formula & symmetry & method & enthalpy of formation [eV atom⁻¹] \\
\hline
IrPdGe$_2$ & Pmc2$_1$, no. 26 & r2SCAN meta-GGA & -0.41 \\